Calculated properties

| Crystal | Space group | Case | Functional | Remark | Result |
|---|---|---|---|---|---|
| Ta3Si | P42/n | - | r²SCAN+rVV10 | - | bulk modulus B_0 225 GPa |
| trigonal TiYSbO6 (2-1-12) | P312 | - | the study of adsorption in HSE06 (starting from r²SCAN's structures) | - | adsorption energy E_ads of H2O calculated with the HSE06 hybrid functional -1.17 eV; adsorption energy E_ads of NH3 calculated with the HSE06 hybrid functional -1.41 eV; HSE06-calculated ΔΔE_ads(H2O − NH3) 0.24 eV |
| orthorhombic ZrAsTe (010) | Immm | - | r²SCAN+rVV10 | - | γ_surf 0.6 J/m^2 |
| hexagonal strontium gallium nitride (Sr3GaN3) | P6_3/m | - | the study of doping limits (r²SCAN, against HSE06's band edges) | - | CBM energy minus n-type Fermi-level pinning energy -1.40 eV; p-type doping limit relative to the valence band maximum 1.02 eV |
| La2NpO6 | C2/m | (11-1) surface, on: cation | DFT (r2SCAN) | - | adsorption energy E_ads of OH on a surface metal or metalloid cation 1.22 eV |
| monoclinic scandium titanium germanide (Sc2Ti3Ge4) | P2_1/c | - | DFT (r2SCAN) | - | bulk modulus B_0 114 GPa |
| triclinic barium platinum oxide (Ba4Pt3O9) | P1 | - | HSE06 with spin-orbit coupling where it matters, at 300 K | - | HSE06 electron DOS mass 4.58 m0 |
| orthorhombic Lu3SbO7 | Cmcm | - | derived from a search for surface states (r²SCAN) | - | semilocal E_g(surface)/E_g(bulk) 72 % |
| cubic MgCuSn intermetallic | F-43m | (100) face | DFT (r2SCAN) | - | γ_surf 1.1 J/m^2 |
| Ag2BeSnTe4 | I-4 | - | DD-r²SCANH with spin-orbit coupling | - | computed electronic band gap 0.9 eV |
| Fe3Pd8 | C2/m | neutral Fe vacancy, Fe-rich | DFT (r2SCAN) | - | energy of formation 1.9 eV |
| triclinic ordered Ge0.1875Si0.8125 | P1 | interstitial F | DFT (r2SCAN) | may include the filling of a band, with the framework broken | binding energy of a single interstitial F atom 1.54 eV |
| corundum-type indium oxide (0001) | R-3c | - | DFT (r2SCAN) | on (0001), O next to In, H to O | dissociation barrier of adsorbed H2O with the functional used in this calculation 0.15 eV; E_TS for H2O dissociation with this run's functional -0.78 eV; energy of side-by-side H2O dissociation products with the DFT functional chosen for the trial -1.09 eV |
| rhombohedral thallium gallium fluoride (TlGaF6) | R-3 | (01-12) face | r²SCAN+rVV10 | - | VBM depth below vacuum (semi-local functional) 10.84 eV; EA (semi-local DFT) 7.23 eV |
| rhombohedral lithium bismuth tin telluride (LiBiSn3Te5) | R3m | - | r²SCAN+rVV10 | - | net spin moment 0.0 μ_B/atom |
| orthorhombic lanthanum gallium telluride (LaGaTe2) | Cmcm | - | r²SCANh | - | D_calc 5.79 g cm⁻³; formation energy with respect to competing phases 42 meV/atom |
| Cu2CdGeTe2S2 | C2 | - | hybrid DFT (HSE06) | - | computed minimum direct band gap 1.13 eV; computed electronic band gap E_g with SOC included 1.03 eV; D_calc 5.42 g cm⁻³; formation energy with respect to competing phases 30 meV/atom |
| rhombohedral Ti5CN4 | R-3m | - | r²SCAN+rVV10 | - | computed electronic band gap 0.0 eV |
| tetragonal cadmium beryllium telluride (CdBe4Te5) | I-4 | - | HSE06+D3 | - | computed minimum direct band gap 3.22 eV; computed electronic band gap E_g with SOC included 2.43 eV; D_calc 5.61 g cm⁻³; formation energy with respect to competing phases 26 meV/atom |
| rhombohedral ordered Mg0.5Hg0.5O | R-3m | - | DFT (r2SCAN) | - | D_calc 8.00 g cm⁻³; formation energy with respect to competing phases -2 meV/atom; energy of cohesion 3.65 eV per atom |
| tetragonal Al7Mg16Ag8AsTe32 | I-42m | - | HSEsol | - | computed electronic band gap 1.9 eV |
| tetragonal copper cadmium indium sulfide (CuCd2InS4) | I-42m | - | hybrid DFT (HSE06) | - | computed minimum direct band gap 1.50 eV; computed electronic band gap E_g with SOC included 1.49 eV |
| tetragonal lanthanum palladium gallium silicide (LaPd2GaSi) | P4/nmm | - | DFT (r2SCAN) | - | bulk modulus B_0 119 GPa |
| elpasolite YNaRb2F6 | - | - | DFT (r2SCAN) | - | D_calc 3.83 g cm⁻³; formation energy with respect to competing phases 3 meV/atom; energy of cohesion 4.78 eV per atom |
| HfZn | Cmcm | - | DFT (r2SCAN) | - | bulk modulus B_0 121 GPa |
| cubic ordered Ge0.875Si0.125 (211) | P-43m | - | DFT (r2SCAN) | may be polar | γ_surf 1.3 J/m^2 |
| tetragonal scandium tantalum germanide (ScTaGe) | P4/nmm | - | r²SCAN+rVV10 | - | E_f -0.7 eV per atom |
| Bi2W3O10(TeO3)2 | C2/c | - | HSE06 with spin-orbit coupling | - | E_g,dir − E_g (HSE06+SOC) 0.08 eV; HSE06 band gap reduction due to spin-orbit coupling 0.26 eV |
| tetragonal calcium lanthanum selenide (CaLa2Se4) | I-42d | (112) face | r²SCAN+rVV10 | - | γ_surf 0.8 J/m^2 |
| Ba2InNbO6 | Fm-3m | - | G0W0 from r²SCAN (with r²SCAN's spin-orbit coupling added) | - | computed ΔE_g (direct minus fundamental, SOC-corrected G0W0) 0.06 eV |
| CaNbO4 | P-1 | - | hybrid DFT (HSE06) | - | computed minimum direct band gap 4.79 eV; D_calc 3.86 g cm⁻³; formation energy with respect to competing phases 54 meV/atom |
| cubic ordered W0.5Mo0.5 | Fd-3m | interstitial Si | DFT (r2SCAN) | - | relaxation volume Ω_rel of an interstitial silicon atom 21.3 Å3; change in the cell's net magnetic moment due to a single silicon interstitial 0.00 μB |